Computed values

Task: estimate the r2SCAN+rVV10 with HSE06 band edges result for P4/mmm TiAl(110) on Pm-3m BaSnO3(110), fit 2 (remark: this method failed a lab check: a barrier's change between two metals on one substrate).
Answer: n-type SBH -0.860 eV and p-type SBH 3.44 eV

Task: estimate the r2SCAN+rVV10 with HSE06 band edges result for P-3m1 Ti2O(01-11) on P63/mmc Li3P(10-10) (remark: this method failed a lab check: a barrier's change between two metals on one substrate).
Answer: n-type SBH -0.143 eV and p-type SBH 1.43 eV

Task: estimate the r2SCAN+rVV10 with HSE06 band edges result for Fm-3m Al(100) on Pnma SrHfO3(010) (remark: this method failed a lab check: a barrier's change between two metals on one substrate).
Answer: n-type SBH 1.42 eV and p-type SBH 4.32 eV

Q: What does r2SCAN with HSE06 band edges give for a Ru2Si contact on cadmium selenide (10-10) (remark: this method failed a lab check: a barrier's change between two contacts on one III–V crystal; this method failed a lab check: a barrier's change between two nitrides or other such compounds on Si or Ge)?
A: The n-type SBH is 0.134 eV and the p-type SBH is 1.28 eV.

Task: estimate the r2SCAN+rVV10 with HSE06 band edges result for ruthenium(0001) deposited on tin dioxide (100), fit 2 (remark: this method failed a lab check: a barrier's change between two metals on one substrate).
Answer: n-type SBH -0.385 eV and p-type SBH 3.24 eV

Task: estimate the r2SCAN+rVV10 with HSE06 band edges result for V(110) on HfO2(−111) (baddeleyite structure).
Answer: n-type SBH 1.66 eV

Q: What does r2SCAN+rVV10 with HSE06 band edges give for gallium(001) deposited on magnesium oxide (100), fit 2 (remark: this method failed a lab check: a barrier's change between two metals on one substrate)?
A: The n-type SBH is 3.25 eV and the p-type SBH is 3.45 eV.

Q: What does r2SCAN with HSE06 band edges give for a titanium contact on cadmium selenide (0001) (remark: this method failed a lab check: a barrier's change between two contacts on one III–V crystal; this method failed a lab check: a barrier's change between two nitrides or other such compounds on Si or Ge)?
A: The n-type SBH is -0.520 eV and the p-type SBH is 1.93 eV.

Q: What does r2SCAN with HSE06 band edges give for TiN on BeTe(110) (remark: this method failed a lab check: a barrier's change between two contacts on one III–V crystal; this method failed a lab check: a barrier's change between two nitrides or other such compounds on Si or Ge)?
A: The n-type SBH is 2.06 eV and the p-type SBH is 0.346 eV.

Q: What does r2SCAN+rVV10 with HSE06 band edges give for ZrNi3(0001) deposited on trigonal lanthanum oxide (0001) (remark: this method failed a lab check: a barrier's change between two metals on one substrate)?
A: The n-type SBH is 1.70 eV and the p-type SBH is 3.58 eV.

Q: What does r2SCAN with hybrid band edges give for amorphous La2Si2O7 on 4H-SiC (remark: a learned potential made the glass; this method failed a lab check: barrier for electrons)?
A: The conduction band offset (CBO, barrier for electrons) is 1.74 eV.

Q: What does r2SCAN+rVV10 with HSE06 band edges give for Fm-3m DyH2(111) on P21/c La2SiO5(10-1) (remark: this method failed a lab check: a barrier's change between two metals on one substrate; 4f levels left out)?
A: The n-type SBH is 1.34 eV and the p-type SBH is 4.90 eV.

Task: estimate the r2SCAN+rVV10 with HSE06 band edges result for P42/mnm RuO2(101) on R-3 Te4O9(0001) (remark: this method failed a lab check: a barrier's change between two metals on one substrate).
Answer: n-type SBH 0.842 eV and p-type SBH 2.78 eV

Task: estimate the r2SCAN with HSE06 band edges result for a Ti5Ge3 contact on AlGaAs2(001) (remark: this method failed a lab check: a barrier's change between two contacts on one III–V crystal; this method failed a lab check: a barrier's change between two nitrides or other such compounds on Si or Ge).
Answer: n-type SBH 0.809 eV and p-type SBH 0.930 eV

Q: What does r2SCAN+rVV10 with HSE06 band edges give for titanium(10-11) deposited on CaPtO3(110) (remark: this method failed a lab check: a barrier's change between two metals on one substrate)?
A: The n-type SBH is 1.74 eV and the p-type SBH is 1.37 eV.

Q: What does r2SCAN+rVV10 with HSE06 band edges give for thulium(10-10) deposited on cubic zinc sulfide (100) (remark: this method failed a lab check: a barrier's change between two metals on one substrate; 4f levels left out)?
A: The n-type SBH is 1.38 eV and the p-type SBH is 2.02 eV.